DFT results

OCH₃-functionalized α-cristobalite SiO₂(101) (4.9 groups nm⁻²), reaction SiMe3(NMe2) → SiMe3* + NMe2* (opening one of the surface's Si-O bonds; SiMe3(NMe2) = (dimethylamino)trimethylsilane), 1.63 nm² cell / ωB97M-V//r²SCAN+rVV10 (remark: r2SCAN+rVV10 missed its lab check on barriers; a lower path may exist) / transition-state energy referenced to the reactants at infinite separation 2.38 eV
clean (100) surface of TiN, reaction [C6H6N]* + MoO2Br2 → Br* + [C6H6N]MoO2Br at a full inhibitor layer of aniline (bound by aniline → C6H6N* + ½ H2; 4.5 per nm²), 1.78 nm² cell / rev-vdW-DF2//r²SCAN+rVV10 (remark: not checked against measurements; from a constrained structure, not a true saddle; the top may be a constrained point on the way into the layer) / transition-state energy referenced to the reactants at infinite separation 1.89 eV
clean (110) surface of tungsten, reaction AlMe2(OiPr) → AlC4H10O* + CH3* (AlMe2(OiPr) = isopropoxodimethylaluminium) at a full inhibitor layer of acetylacetone (enol) (bound by Hacac → C5H7O2* + ½ H2; 2.7 per nm²), 1.48 nm² cell / r²SCAN+rVV10 (remark: not checked against measurements; from a constrained structure, not a true saddle) / transition-state energy referenced to the reactants at infinite separation 1.16 eV / activation energy Ea referenced to the adsorbed state 1.76 eV / ΔE‡ shift of the TS level by the inhibitor (inhibited − uninhibited, best site on each) 4.14 eV
OH-terminated amorphous Al₂O₃ (7.2 OH nm⁻²), reaction [C6H5N]H* + Mo(NMe2)4 → [C6H5N]Mo(NMe2)3* + HNMe2 (Mo(NMe2)4 = tetrakis(dimethylamido)molybdenum) at a full inhibitor layer of aniline (bound by aniline + OH* → C6H6N* + H2O; 4.5 per nm²), 1.11 nm² cell / HSE06-D3(BJ)//r²SCAN+rVV10 (remark: not checked against measurements; from a constrained structure, not a true saddle; one patch of a glass that a learned potential made; the slab has a lower form) / transition-state energy referenced to the reactants at infinite separation 5.91 eV / activation energy Ea referenced to the adsorbed state 6.62 eV
clean (110) surface of molybdenum, reaction [C8H17S]* + MoCl5 → Cl* + [C8H17S]MoCl4* at a full inhibitor layer of 1-octanethiol (bound by OctSH → C8H17S* + ½ H2; 5.9 per nm²), less one molecule per cell,, 1.54 nm² cell / rev-vdW-DF2//r²SCAN+rVV10 (remark: not checked against measurements; the reference layer relaxed to a lower form; the top may be a constrained point on the way into the layer) / transition-state energy referenced to the reactants at infinite separation -0.04 eV
(0001) surface of β-Si₃N₄ with 6.0 OH and 6.0 NH groups per square nanometre, reaction O-H* + Hf(NMe2)4 → O-Hf(NMe2)3* + HNMe2 (Hf(NMe2)4 = tetrakis(dimethylamido)hafnium) at a full inhibitor layer of (dimethylamino)trimethylsilane (bound by SiMe3(NMe2) + H* → SiC3H9* + C2H7N; 2.0 per nm²), less one molecule per cell,, 1.50 nm² cell / rev-vdW-DF2//r²SCAN+rVV10 (remark: not checked against measurements; from a constrained structure, not a true saddle; the slab has a lower form) / transition-state energy referenced to the reactants at infinite separation -1.01 eV / activation energy Ea referenced to the adsorbed state 0.08 eV / ΔE‡ shift of the TS level by the inhibitor (inhibited − uninhibited, best site on each) -0.14 eV
clean (0001) surface of ruthenium, reaction SiH3(nBu) → C4H11Si* + H* (by C-H scission; SiH3(nBu) = butylsilane), 1.01 nm² cell / optB88-vdW//r²SCAN+rVV10 (remark: r2SCAN+rVV10 missed its lab check on barriers; other bonds change too) / transition-state energy referenced to the reactants at infinite separation -1.93 eV / maximum activation energy from any minimum along the reaction path 0.48 eV
hydroxylated monoclinic ZrO2(-111), with 4.5 bridging OH per nm², reaction O-H* + HfCl4 → O-HfCl3* + HCl, 1.33 nm² cell / optB88-vdW//r²SCAN+rVV10 (remark: r2SCAN+rVV10 missed its lab check on barriers; a higher saddle may lie on the way; an unconfirmed saddle; the saddle covers only part of the step; the saddle may be that of another motion) / transition-state energy referenced to the reactants at infinite separation -2.11 eV
Cu₂O(100) with bridging OH at an areal density of 5.6/nm², standing in for copper's native oxide, reaction [C2H5O]* + Hf(NMe2)4 → NMe2* + [C2H5O]Hf(NMe2)3 (Hf(NMe2)4 = tetrakis(dimethylamido)hafnium) at a full inhibitor layer of ethanol (bound by EtOH + OH* → C2H5O* + H2O; 5.6 per nm²), 1.43 nm² cell / rev-vdW-DF2//r²SCAN+rVV10 (remark: not checked against measurements; a higher saddle may lie on the way; from a constrained structure, not a true saddle) / transition-state energy referenced to the reactants at infinite separation 1.75 eV / activation energy Ea referenced to the adsorbed state 2.27 eV
OH-terminated amorphous HfO₂ (6.7 OH nm⁻²), reaction [C6H6N]* + HfI4 → I* + [C6H6N]HfI3 at a full inhibitor layer of aniline (bound by aniline + OH* → C6H6N* + H2O; 4.2 per nm²), less one molecule per cell,, 1.19 nm² cell / r²SCAN+rVV10 (remark: not checked against measurements; from a constrained structure, not a true saddle; one patch of a glass that a learned potential made; the constraint may raise the top) / transition-state energy referenced to the reactants at infinite separation 0.17 eV / activation energy Ea referenced to the adsorbed state 0.86 eV
clean (0001) surface of cobalt, reaction CoCp2 → C10H9Co* + H* (by C-H scission; CoCp2 = bis(cyclopentadienyl)cobalt) at a full inhibitor layer of acetylacetone (enol) (bound by Hacac → C5H7O2* + ½ H2; 2.7 per nm²), less one molecule per cell,, 1.47 nm² cell / r²SCAN+rVV10 (remark: not checked against measurements; its electronic state is in doubt) / transition-state energy referenced to the reactants at infinite separation -0.48 eV / activation energy Ea referenced to the adsorbed state 0.57 eV / ΔE‡ shift of the TS level by the inhibitor (inhibited − uninhibited, best site on each) 0.52 eV / ΔE_rxn (separated reactants → adsorbed products) -1.31 eV
native cobalt oxide, modelled as wurtzite CoO(0001) with 5.7 bridging OH/nm², reaction Ru(EtCp)2 → C14H17Ru* + H* (by C-H scission; Ru(EtCp)2 = bis(ethylcyclopentadienyl)ruthenium) at a full inhibitor layer of acetic acid (bound by AcOH + OH* → C2H3O2* + H2O; 5.7 per nm²), 1.40 nm² cell / optB88-vdW//r²SCAN+rVV10 (remark: not checked against measurements; a higher saddle may lie on the way; this method nearly closes the oxide's gap) / transition-state energy referenced to the reactants at infinite separation 1.83 eV / activation energy Ea referenced to the adsorbed state 2.66 eV / ΔE‡ shift of the TS level by the inhibitor (inhibited − uninhibited, best site on each) 1.86 eV
clean (111) surface of copper, reaction [C2H3O2]* + HfCp(NMe2)3 → NMe2* + [C2H3O2]Hf(C5H5)(NMe2)2* (HfCp(NMe2)3 = (cyclopentadienyl)tris(dimethylamido)hafnium) at a full inhibitor layer of acetic acid (bound by AcOH → C2H3O2* + ½ H2; 6.7 per nm²), 1.48 nm² cell / rev-vdW-DF2//r²SCAN+rVV10 (remark: not checked against measurements; a surface atom is drawn up, over an unknown barrier; from a constrained structure, not a true saddle) / transition-state energy referenced to the reactants at infinite separation 2.16 eV / activation energy Ea referenced to the adsorbed state 2.66 eV
fluorinated wurtzite ZnO (101̄0) surface with an F coverage of 11.9 nm⁻², ligand transfer F* + TiCl4 → Cl* + TiFCl3, which hands Cl to a top Zn atom (originally bonded to 4 F and 1 O), 1.34 nm² cell / ωB97M-V//r²SCAN+rVV10 (remark: r2SCAN+rVV10 missed its lab check on barriers; a higher saddle may lie on the way; a lower path may exist; the barrier may be largely the molecule's release from another site; the saddle covers only part of the step; the surface is metastable, as it has a lower form) / energy of the TS referenced to the separated reactants -0.69 eV / reverse activation energy from an intermediate 0.89 eV